Compound, Symmetry, Case, Functional, Remark, Zr 3d BE shift vs. pristine crystal [eV]
monoclinic zirconium dioxide, "P21/c, no. 14", "vacant zirconium site neighboring the hydrogen interstitial, charge -3, atom: Zr with 7 O at 1.95 to 2.38 Å, 3.0 Å from the defect", PBEsol ΔSCF on r²SCAN geometries, "such values missed their lab check, which had only other elements", -0.81